DFT results

The etch step *AuF2 + *F → AuF3(g) (the Au is an adatom, and takes F from the terrace) on Au(111) with 3.4 F per nm² on its terrace (1.16 nm² cell) was studied in transition-state theory on rev-vdW-DF2//r²SCAN+rVV10 (remark: not checked against measurements; a higher saddle may lie on the way; the products lie above the transition state), where its log10 of the rate constant of the barrier-crossing step at 25 °C, with k in s⁻¹ equals -1.1, its log10 of the rate constant of the barrier-crossing step at 250 °C, with k in s⁻¹ equals 4.5 and its log10 of the rate constant of the barrier-crossing step at 600 °C, with k in s⁻¹ equals 7.5.
Within r²SCAN+rVV10, Ca-doped orthorhombic Pbcn HfO2 with 3.12% of cation sites doped and charge-compensating O vacancies on 1.56% of O sites (clamped to the polar phase's (001) plane at -2% biaxial strain, in its own lowest orientation, one quasi-random Hf31CaO63 cell) (remark: not checked against measurements) is found to have an energy relative to the polar o-phase (Pca2_1) film of 52.2 meV per formula unit.
the surface reaction Al(N(CH3)2)(ads) + H(ads) → Al(ads) + HN(CH3)2(ads) on NiAl(110) with Al/Ni termination was studied in rev-vdW-DF2 (remark: the saddle is only one stage's, and another may be higher; DFT didn't follow the whole path), where its dTS(Al-N), breaking bond equals 1.96 Å, its TS N···H distance (bond formation) equals 1.50 Å, its imaginary frequency of the transition state (magnitude, rigid slab) equals 1345 cm-1, its net QTAIM charge on the adsorbate in the transition state equals 0.70 e and its ZPE correction to the forward barrier equals -0.04 eV.
An O atom (bonded to 1 In, 1 Ga and 1 Zn at 1.84 to 2.11 Å) in reduced-density amorphous InGaZnO4 (ρ = 5.24 g cm⁻³) (defect-free, quenched sample 1) was studied in r²SCAN with semicore states (remark: such values missed their lab check; a learned potential made the glass), where its ¹⁷O quadrupole coupling constant (C_Q) equals 4.79 MHz.
Within ωB97M-V/C-PCM//B3LYP-D4, the reaction of the F⁻ anion with Si(OSiH3)3–OSiH3 (model compound for SiO2) that cleaves the Si–O linkage in water (3 further explicit waters, etchant at 1 mol/L, associative path) (remark: this method missed its lab check) is found to have a relative Gibbs energy of the pre-reactive complex (25 °C, separated reactants as zero) of 50.3 kJ/mol, a G(adduct intermediate) − G(separated reactants) at 25 °C of 27.4 kJ/mol, a Gibbs energy of the Si–O cleavage transition state (TS2) at 25 °C measured from the reactants at infinite separation of 79.2 kJ/mol and a Gibbs free energy change from the separated reactants to the product complex at 25 °C of 33.3 kJ/mol.
an O vacancy in amorphous In-Zn oxide (In:Zn = 1:1) (26 sampled sites that can trap electrons, Fermi level at the conduction band minimum) was studied in r2SCAN meta-GGA (remark: a learned potential made the glass; not checked against measurements), where its percentage of sites whose stable charge state is +2 equals 92 % and its percentage of sites whose stable charge state is 0 equals 8 %.
The reaction CF3C2H4SH → C3H4F3S* + H* (by S-H scission) on clean ruthenium (0001) surface (1.01 nm² cell, gas at 10 Pa) was studied in transition-state theory on r²SCAN+rVV10 (remark: this method missed its lab check on sticking probabilities; an upper limit; no saddle was found), where its log10 of the net rate per site in s⁻¹ at 150 °C, ignoring competing reactions equals 4.4, its log10 of the net rate per site in s⁻¹ at 250 °C, ignoring competing reactions equals 4.3, its log10 of the net rate per site in s⁻¹ at 350 °C, ignoring competing reactions equals 4.3 and its log10 of the net rate per site in s⁻¹ at 450 °C, ignoring competing reactions equals 4.2.
Cu substituting for Al at the coincidence interface of Al-terminated θ-CuAl2(001) with Ti(0001) (one antisite atom per 1.08 nm², matched at 3:15 surface cells, rotated by 15°, Ti strained by 0.1% and -3.6%) was studied in DFT (PBEsol) (remark: the same calculation in r2SCAN missed its lab check; an idealized interface, with no sites tried inside the Ti; the partner has distorted; the interface was relaxed in a higher electronic state; the conductor would break within itself first), where its Rice–Wang ΔW per antisite atom segregated to the CuAl2 fracture surface (negative if embrittling) equals 0.05 eV.
the Σ29 (423)[11-2] symmetric tilt grain boundary in bcc W was studied in LAK + Landauer transport (remark: the same calculation in r2SCAN missed its lab check), where its specific resistance (resistance × area) equals 1.90 fΩ m², its ⟨R⟩, average electron reflection probability equals 58.0 % and its specific Landauer conductance (per unit area) equals 0.3056 ×10¹⁵ S/m².
Within HSE06 + transition-state theory with a kT/h prefactor, an N vacancy near the Si3N4/polar-GaN interfaces (1.4 Å into the GaN from interface 1, the Ga face, (0001), of GaN against Si3N4, total charge +2, reaction: H in the N vacancy → the vacancy + H on a nearby anion) (remark: one path at one site in one model; not checked against measurements) is found to have a lg(kf/s⁻¹), ZPE-corrected, at 125 °C of -17.0, a lg(kf/s⁻¹), ZPE-corrected, at 400 °C of -4.5, a log10 of the reverse-reaction rate per second with zero-point vibrational energy correction, 125 °C of -3.8 and a log10 of the reverse-reaction rate per second with zero-point vibrational energy correction, 400 °C of 3.3.
Within r²SCAN+rVV10//rev-vdW-DF2, AlH(acac) adsorbed on Co(0001) (acac: acetylacetonate) (remark: the same calculation in rev-vdW-DF2 missed its lab check) is found to have a ΔE_form (ref. Al(s), CH4(g), H2O(g), H2(g)) of 2.47 eV.
Within r2SCAN meta-GGA, O_i in ordered Hf0.5Zr0.5O2 in Pc (polar orthorhombic phase, Hf and Zr in alternate (001) planes, charge 0, at a 3-fold site of O, C1 symmetry) (remark: the structure may be metastable in r2SCAN) is found to have an O-O bond distance at the defect site of 1.450 Å and a total magnetic moment (spin contribution) of 0 μ_B.
Within r2SCAN meta-GGA, an extra B atom in amorphous Ta2N (in one cell, at the most stable site, with nearby atoms Ta 2.30, Ta 2.33, Ta 2.36, Ta 2.43, Ta 2.44, Ta 2.47, Ta 2.49 Å away) (remark: a learned potential made the glass) is found to have a boron vibrational wavenumber in the fixed host (lowest of three modes) of 436 cm-1, a middle of the three B normal-mode frequencies in a rigid host of 507 cm-1 and an ω_max of the three B vibrational modes in the frozen-host approximation of 615 cm-1.
Within LC-ωPBE-D3(BJ)/SMD//B3LYP-D4, the aqueous cleavage of the Si-O bond of Si(OH)3-OAl(OH)2(H2O) (a cluster model of a silicate of Al) by HF (3 further explicit waters, etchant at 1 mol/L, an alternative to the lowest path found, associative path) (remark: this method missed its lab check; the metal has fewer neighbors than in many solids, so may react far more easily than its film; the metal may hold too few waters; forms with a further bridge, which can be much lower, were left out) is found to have an effective activation Gibbs energy at 25 °C (maximum rise above the lowest preceding minimum, reactants included) of 71.8 kJ/mol.
LuAg4 in I4/m (r2SCAN structure) was studied in r²SCAN + Boltzmann transport with a constant mean free path (remark: this method missed its lab check; a component's sign depends on the scattering that is assumed), where its ordinary Hall coefficient R0 at 295 K in a weak field parallel to a (negative for electron-like carriers) equals 3.15 ×10⁻¹⁰ m³/C, its normal Hall coefficient at 295 K in a weak magnetic field parallel to c (negative for n-type conduction) equals 0.163 ×10⁻¹⁰ m³/C and its orientationally averaged weak-field ordinary Hall coefficient at 295 K equals 2.15 ×10⁻¹⁰ m³/C.
Within HSE06 hybrid DFT, Cu_i in gallium mononitride (in its lowest form at each charge) (remark: not checked against measurements) is found to have a formation energy change ΔE_form at the VBM for defect charge +1 and a -1.5% hydrostatic change in cell volume of 204 meV, a formation energy change ΔE_form at the VBM for defect charge +1 and a +1.5% hydrostatic change in cell volume of -196 meV, a change in defect formation energy at -2% biaxial strain in the (001) plane for charge state +1, with the Fermi level at the VBM of 508 meV, a change in defect formation energy at +2% biaxial strain in the (001) plane for charge state +1, with the Fermi level at the VBM of -333 meV, a ΔEf (q = +1, EF = E_VBM) at -1% strain under uniaxial stress along [100] of 120 meV and a ΔEf (q = +1, EF = E_VBM) at +1% strain under uniaxial stress along [100] of -47 meV.
Within r²SCAN+rVV10, B3-type GaN with cation-site occupancies of 4.17% Mg and 4.17% Zr (stress-free, one quasi-random Ga44Mg2Zr2N48 cell) is found to have an effective CN of N of 4.0 and an average first-shell bond length of N of 1.955 Å.
A Zn atom (bonded to 2 C, and to O of the surface) of intact adsorbed ZnEt2 on bare MgO(100) (coverage 0.71 per nm²) was studied in PBEsol ΔSCF on r²SCAN+rVV10 geometries (remark: not checked against measurements), where its core-level Zn 2p3/2 binding-energy shift (relative to Zn bonded to 2 C in gaseous ZnEt2) equals -2.21 eV.
Within PBE0-D3(BJ)//ωB97X-D3(BJ), the gas-phase dissociation Se(NMe2) → Se + NMe2 (remark: not checked against measurements) is found to have a bond dissociation energy at 0 K of 2.52 eV.
gaseous Sn(iPr)(NMe2)2 (name: bis(dimethylamido)(isopropyl)tin) was studied in binary-encounter-Bethe (BEB) theory on Hartree-Fock orbitals with an ωB97M-V threshold (remark: not checked against measurements), where its kiz (Maxwellian, Te = 2 eV) equals 1.2e-15 m³/s, its kiz (Maxwellian, Te = 3 eV) equals 7.2e-15 m³/s, its kiz (Maxwellian, Te = 5 eV) equals 4e-14 m³/s and its kiz (Maxwellian, Te = 10 eV) equals 2e-13 m³/s.
Within optB86b-vdW on r²SCAN geometries, vacancy-assisted magnesium migration in titanium disilicide in Fddd (on Si's site, paired with a vacancy of Si, axes a < b < c) (remark: not checked against measurements; activation energies built on it missed their lab check) is found to have a barrier to long-range 3D migration of 1.03 eV and a highest saddle-point energy for solute jumps, relative to the most stable solute–vacancy pair of 0.26 eV.
An inhibitor layer of (dimethylamino)dimethyl(octyl)silane (bound by SiMe2(nOct)(NMe2) + H* → SiC10H23* + C2H7N) on methylated amorphous SiO2 (a model of SiOCH), with 2.8 Si-CH3 and 1.4 OH per nm² (1.45 nm² cell) was studied in ωB97M-V//r²SCAN+rVV10 (remark: r2SCAN+rVV10 missed its lab check on layers' densities and losses; one more molecule would fit; one patch of a glass that a learned potential made; the slab may have a lower form), where its saturation coverage, until sites run out or further molecules gain over 0.6 eV less than the first equals 0.7 molecules per nm².
Within PBE0-D3(BJ)/SMD//B3LYP-D4 with no outer waters, the aqueous half-reaction [MoOF3(OH)(H2O)]⁻ + H⁺ + e⁻ ⇌ [MoF3(OH)2(H2O)]⁻ (remark: the same calculation in ωB97M-V/SMD missed its lab check; the method's mean absolute error on like measurements is 0.38 V) is found to have an E⁰ vs. standard hydrogen electrode of -0.44 V.
The reaction Si-N + H2S → Si-SH + H-N of one molecule with one Si-N bond in amorphous hydrogenated silicon nitride (SiN:H) with 20 atomic percent hydrogen (simulation cell Si44N62H26) (at one 1.77 Å bond picked as typical, with the attacked Si bonded to 1 H and 3 N, and the leaving N to 3 Si at angles of 106° and 126° to the bond) was studied in r²SCAN+rVV10 (remark: the glass is a bond-switching model; other bonds change too; the highest of 2 saddles; rough, as the saddle's unstable mode wasn't resolved; a higher saddle may lie on the way), where its transition-state ΔZPE with respect to the free molecule and the bare glass equals 0.10 eV.